When the recoil ejection of O from the surface of bare bixbyite Y2O3(111) (11.09 eV O recoil perpendicular to and away from the surface, site 1.36 Å below the outermost atom, 4 O–Y surface bonds, cell area 1.94 nm², 0 K, one run) is calculated with r2SCAN molecular dynamics, the restoring force on the oxygen atom at t = 4.7 fs is 1.51 eV/Å, the restoring force on the oxygen atom at t = 9.56 fs is 3.01 eV/Å, the restoring force on the oxygen atom at t = 13.92 fs is 4.00 eV/Å, the restoring force on the oxygen atom at t = 19.81 fs is 3.72 eV/Å, the restoring force on the oxygen atom at t = 26.75 fs is 2.58 eV/Å and the restoring force on the oxygen atom at t = 33.46 fs is 1.78 eV/Å.